cubic CdSe (cadmium selenide) (No. 216), (111)[1-10] shear loading, all other σij = 0 by r²SCAN → bond distance r_Cd–Se (bond with the largest elongation, shear strain 0%) 2.654 Å, bond distance r_Cd–Se (bond with the largest elongation, shear strain 1.4%) 2.654 Å, bond distance r_Cd–Se (bond with the largest elongation, shear strain 3.5%) 2.655 Å, bond distance r_Cd–Se (bond with the largest elongation, shear strain 7%) 2.657 Å, bond distance r_Cd–Se (bond with the largest elongation, shear strain 10.5%) 2.660 Å, bond distance r_Cd–Se (bond with the largest elongation, shear strain 14%) 2.664 Å